DFT results

| Crystal | Case | Functional | E_strained − E_unstrained [meV/atom] | Uniaxial stress (tension positive) [GPa] |
|---|---|---|---|---|
| β-CoGa | -1% [001] uniaxial strain | PET-OMAD-S (machine-learned potential) | 0.239 | -0.802 |